Task: estimate the revTPSS result for a neutral tungsten vacancy in tetragonal Si1 W2 (space group I4/mcm, #140) (supercell size: 24 atoms).
Answer: N(E) within ~0.4 eV of EF 0.575 states/eV per atom

Task: estimate the hybrid DFT (HSE06) result for tetragonal Bi2 Ca4 Sb1 (space group I-42d, #122).
Answer: N(E) within ~0.4 eV of EF 0.502 states/eV per atom

Q: What does hybrid DFT (HSE06) give for rhombohedral N4 Ta1 Zr3 (space group R-3m, #166)?
A: The N(E) within ~0.4 eV of EF is 0.299 states/eV per atom.

Task: estimate the rev-vdW-DF2 result for a gallium-for-aluminum substitution (4-fold site) in hexagonal Al5 Ba5 In1 (space group P-6m2, #187) (on 1 of 15 sublattice sites) (remark: doubtful: the cells may differ in a second way, such as a distortion that only some of them made, so their differences needn't come from the stated change).
Answer: N(E) within ~0.4 eV of EF 0.611 states/eV per atom

Q: What does hybrid DFT (HSE06) give for a neutral carbon vacancy (site 2 of 2) in trigonal C1 Hf1 W1 (space group P31m, #157) (supercell size: 27 atoms)?
A: The N(E) within ~0.4 eV of EF is 0.390 states/eV per atom.

Task: estimate the hybrid DFT (HSE06) result for cubic As7 Re3 (space group Im-3m, #229).
Answer: N(E) within ~0.4 eV of EF 0.377 states/eV per atom

Task: estimate the HSE03 result for a carbon-for-boron substitution in tetragonal dichromium boride (space group I4/mcm, #140) (on 1 of 8 sublattice sites).
Answer: N(E) within ~0.4 eV of EF 0.529 states/eV per atom

Task: estimate the vdW-DF2 result for tetragonal Al8 Pt1 (space group I4/mmm, #139).
Answer: N(E) within ~0.4 eV of EF 0.391 states/eV per atom

Q: What does DFT (r2SCAN) give for a neutral tantalum vacancy in trigonal K3 O9 Sc1 Ta2 (space group P-3m1, #164) (supercell size: 30 atoms)?
A: The N(E) within ~0.4 eV of EF is 0.519 states/eV per atom.

Q: What does DFT (r2SCAN) give for monoclinic Hf5 N6 Zr1 (space group Cm, #8)?
A: The N(E) within ~0.4 eV of EF is 0.232 states/eV per atom.

Task: estimate the DFT (LDA) result for a niobium-for-molybdenum substitution (site 1 of 2) in monoclinic Mo2 Se8 Ta1 W1 (space group Cm, #8) (on 1 of 4 sublattice sites) (remark: doubtful: the cells may differ in a second way, such as a distortion that only some of them made, so their differences needn't come from the stated change).
Answer: N(E) within ~0.4 eV of EF 0.461 states/eV per atom

Task: estimate the LDA+SOC result for a bromine-for-tellurium substitution in 1T-hafnium ditelluride (on 1 of 18 sublattice sites).
Answer: N(E) within ~0.4 eV of EF 0.346 states/eV per atom

Task: estimate the MS-PBEl result for Cu substituting for Ru (site 1 of 4) in Ru4Ir5Co3 (space group P3m1) (25% Cu).
Answer: N(E) within ~0.4 eV of EF 0.972 states/eV per atom, DOS spin polarization near EF -3.20 %, total magnetic moment per cell 5.505 Bohr magnetons and largest local spin magnetic moment μ_spin 1.724 Bohr magnetons

Task: estimate the SCAN+rVV10 result for a neutral Ru vacancy in RuRh2Pt6 (space group C2/m) (36-atom cell).
Answer: N(E) within ~0.4 eV of EF 1.349 states/eV per atom

Task: estimate the DFT (r2SCAN) result for a sulfur-for-selenium substitution (site 1 of 2) in rhombohedral Ni1 Pd3 Se6 (space group R3, #146) (on 1 of 24 sublattice sites) (remark: doubtful).
Answer: N(E) within ~0.4 eV of EF 0.481 states/eV per atom

Q: What does AM05 give for neutral interstitial hydrogen in orthorhombic Ca1 O6 Pb2 Pt1 (space group Cmmm, #65) (supercell size: 30 atoms)?
A: The N(E) within ~0.4 eV of EF is 0.107 states/eV per atom.